Simulation summary

Formula, Space group, System, Method, Result
ordered ZnTe0.2Se0.8, I-4m2, "neutral vacancy on the Se sublattice, 4f site (0, 0.5, 0.65), under Se-rich conditions", r2SCAN, unrelaxed formation energy E_f 4.56 eV; change in net magnetic moment 0.0 μB
Ru2P, Pnma, "(001) facet, Ru termination above P", r2SCAN, work function φ 4.64 eV
Cs3CdCl5, I4/mcm, "(110) surface, ending in half a plane of Cs2Cl2 over CsCl2", r2SCAN+rVV10, surface energy per unit area 0.30 J/m^2
kieserite-type ZnSeO4·H2O, -, "(010) facet, a half-occupied layer of Zn termination above 2 O", r2SCAN, outward displacement of the outermost Zn atoms relative to the slab centre -1.43 Å